Within GGA-PBEsol, InGaP2 [Pmm2] is found to have a D(E) averaged from about 0.2 eV below to about 0.2 eV above E_F of 0.356 states/eV per atom and an average Fermi velocity of 10.21 10⁵ m/s.
Pd5Al3 [Cmmm] was studied in GGA-PBEsol, where its D(E) averaged from about 0.2 eV below to about 0.2 eV above E_F equals 0.344 states/eV per atom.
Within LDA, CoPt2 [I4/mmm] is found to have a D(E) averaged from about 0.2 eV below to about 0.2 eV above E_F of 0.996 states/eV per atom, an average Fermi velocity of 4.200 10⁵ m/s, a spin polarization ratio near the Fermi energy of -36.19 % and a largest single-site spin moment (m_max) of 1.888 μ_B.
Within EV93, WCu5 [Amm2] is found to have a D(E) averaged from about 0.2 eV below to about 0.2 eV above E_F of 0.536 states/eV per atom.
Within r²SCAN, Ru2Pt [P-3m1] (at a pressure of 20 GPa) is found to have a D(E) averaged from about 0.2 eV below to about 0.2 eV above E_F of 0.894 states/eV per atom, a spin polarization ratio near the Fermi energy of -11.66 % and a largest single-site spin moment (m_max) of 1.486 μ_B.
Zr3GaC [Pm-3m] was studied in HSE, where its D(E) averaged from about 0.2 eV below to about 0.2 eV above E_F equals 0.358 states/eV per atom, its Hill-averaged shear modulus G_H equals 86.35 GPa, its aggregate Young's modulus Y (VRH) equals 216.8 GPa, its elastic modulus C11 equals 308.1 GPa, its elastic modulus C12 equals 67.79 GPa and its elastic modulus C44 equals 69.06 GPa.
AuAg2Te2 [C2/m] (biaxial ε_∥ = -1.2%, (010) plane) was studied in GGA-PBEsol, where its D(E) averaged from about 0.2 eV below to about 0.2 eV above E_F equals 0.296 states/eV per atom, its E_strain equals 1.709 meV/atom and its average in-plane stress (tensile positive) equals -1.072 GPa.
Mg6AgGa2 [P-62m] was studied in HSE, where its D(E) averaged from about 0.2 eV below to about 0.2 eV above E_F equals 0.323 states/eV per atom, its Hill-averaged shear modulus G_H equals 26.99 GPa, its aggregate Young's modulus Y (VRH) equals 68.48 GPa, its elastic modulus C11 equals 104.0 GPa, its elastic modulus C12 equals 25.72 GPa and its elastic modulus C13 equals 32.57 GPa.
Within GGA-PBEsol, Os4Ni5 [I4/mmm] is found to have a D(E) averaged from about 0.2 eV below to about 0.2 eV above E_F of 1.208 states/eV per atom, a Hill-averaged shear modulus G_H of 141.3 GPa, an aggregate Young's modulus Y (VRH) of 366.5 GPa, an elastic modulus C11 of 508.6 GPa, an elastic modulus C12 of 145.7 GPa and an elastic modulus C13 of 228.8 GPa.
Within r²SCAN, CoNi2AuIn2 [P-4m2] (remark: not the ground state) is found to have a D(E) averaged from about 0.2 eV below to about 0.2 eV above E_F of 0.601 states/eV per atom, a spin polarization ratio near the Fermi energy of -22.68 % and a largest single-site spin moment (m_max) of 1.884 μ_B.
Within HSE, Nb2V3Mo [R-3m] (cell parameters taken from Nb2Cr3Mo) is found to have a D(E) averaged from about 0.2 eV below to about 0.2 eV above E_F of 0.384 states/eV per atom.
Pb3NiN2O [P4/mmm] was studied in GGA-PBEsol, where its D(E) averaged from about 0.2 eV below to about 0.2 eV above E_F equals 0.560 states/eV per atom, its spin polarization ratio near the Fermi energy equals -17.81 % and its largest single-site spin moment (m_max) equals 0.287 μ_B.
Ag2SnSbSe4 [P2/m] (-3.6% biaxial strain in the (001) plane, other dimensions held) was studied in GGA-PBEsol, where its D(E) averaged from about 0.2 eV below to about 0.2 eV above E_F equals 0.203 states/eV per atom, its E_strain equals 31.44 meV/atom and its average in-plane stress (tensile positive) equals -6.748 GPa.
Within GGA-PBEsol, Ni4Pd3 [I4/mmm] (cell parameters taken from Ni4Ag3) is found to have a D(E) averaged from about 0.2 eV below to about 0.2 eV above E_F of 1.571 states/eV per atom, a spin polarization ratio near the Fermi energy of -72.75 % and a largest single-site spin moment (m_max) of 0.787 μ_B.
Within r²SCAN, Ag3Pd2Sn [C2] (at a pressure of 7.5 GPa) is found to have a D(E) averaged from about 0.2 eV below to about 0.2 eV above E_F of 0.308 states/eV per atom.
Within OFR2, Ba2AgPd3Zn4 [C222] is found to have a D(E) averaged from about 0.2 eV below to about 0.2 eV above E_F of 0.496 states/eV per atom.
Within GGA-PBEsol, ZrCo7 [P-6m2] is found to have a D(E) averaged from about 0.2 eV below to about 0.2 eV above E_F of 1.104 states/eV per atom, a spin polarization ratio near the Fermi energy of -58.38 %, a Hill-averaged shear modulus G_H of 70.24 GPa, an aggregate Young's modulus Y (VRH) of 189.2 GPa, an elastic modulus C11 of 283.0 GPa and an elastic modulus C12 of 185.4 GPa.
Within GGA-PBEsol, Pb3Si [Pmma] is found to have a D(E) averaged from about 0.2 eV below to about 0.2 eV above E_F of 0.264 states/eV per atom.
Within GGA-PBEsol, FeCo2Ga3 [P4/mmm] is found to have a D(E) averaged from about 0.2 eV below to about 0.2 eV above E_F of 0.639 states/eV per atom, a spin polarization ratio near the Fermi energy of -24.61 % and a largest single-site spin moment (m_max) of 0.226 μ_B.
SrFe2Se4 [I4/m] (under biaxial strain of +2.4% in the (001) plane, other dimensions fixed) was studied in GGA-PBEsol, where its D(E) averaged from about 0.2 eV below to about 0.2 eV above E_F equals 0.707 states/eV per atom, its spin polarization ratio near the Fermi energy equals -30.26 %, its largest single-site spin moment (m_max) equals 0.574 μ_B, its E_strain equals 6.223 meV/atom and its average in-plane stress (tensile positive) equals 1.961 GPa.
Within LDA, Hf2Ni3Si4 [P-3m1] is found to have a D(E) averaged from about 0.2 eV below to about 0.2 eV above E_F of 0.357 states/eV per atom.
Within GGA-PBEsol, Zr2TaMn3 [P4/mmm] (cell parameters taken from Ti2TaMn3) is found to have a D(E) averaged from about 0.2 eV below to about 0.2 eV above E_F of 0.867 states/eV per atom.
Within vdW-DF-cx, VNb2MoSi4 [Pmmm] (at a pressure of 12 GPa) is found to have a D(E) averaged from about 0.2 eV below to about 0.2 eV above E_F of 0.606 states/eV per atom.
ZrTe2 [R-3m] was studied in rSCAN, where its D(E) averaged from about 0.2 eV below to about 0.2 eV above E_F equals 0.230 states/eV per atom.
Ba2CuO2ClBr [I4mm] was studied in GAM, where its D(E) averaged from about 0.2 eV below to about 0.2 eV above E_F equals 0.158 states/eV per atom.
Within r2SCAN+rVV10, YIr2Ge2 [P4/nmm] is found to have a D(E) averaged from about 0.2 eV below to about 0.2 eV above E_F of 0.424 states/eV per atom.
CaScZn2Ge2 [P-3m1] was studied in r2SCAN-L, where its D(E) averaged from about 0.2 eV below to about 0.2 eV above E_F equals 0.359 states/eV per atom.
Co7Ag [Fm-3m] was studied in BEEF-vdW, where its D(E) averaged from about 0.2 eV below to about 0.2 eV above E_F equals 1.296 states/eV per atom, its spin polarization ratio near the Fermi energy equals -80.91 % and its largest single-site spin moment (m_max) equals 1.754 μ_B.
Within HSE, V3InN [Cmcm] is found to have a D(E) averaged from about 0.2 eV below to about 0.2 eV above E_F of 0.410 states/eV per atom.
CoRu2Ag [P4/mmm] (cell parameters taken from CoRu2Cu) was studied in GGA-PBEsol, where its D(E) averaged from about 0.2 eV below to about 0.2 eV above E_F equals 1.169 states/eV per atom, its average Fermi velocity equals 3.376 10⁵ m/s, its spin polarization ratio near the Fermi energy equals -17.83 %, its largest single-site spin moment (m_max) equals 0.570 μ_B and its orbital magnetic moment of the most magnetic element equals 0.016 μ_B.
Within r²SCAN, LaGd2SnO [P4/mmm] (remark: not the ground state) is found to have a D(E) averaged from about 0.2 eV below to about 0.2 eV above E_F of 0.802 states/eV per atom, a spin polarization ratio near the Fermi energy of 31.68 % and a largest single-site spin moment (m_max) of 7.112 μ_B.
Within MS-B86bl, GdRuGe2 [P21/m] is found to have a D(E) averaged from about 0.2 eV below to about 0.2 eV above E_F of 0.355 states/eV per atom, a spin polarization ratio near the Fermi energy of -7.33 % and a largest single-site spin moment (m_max) of 6.879 μ_B.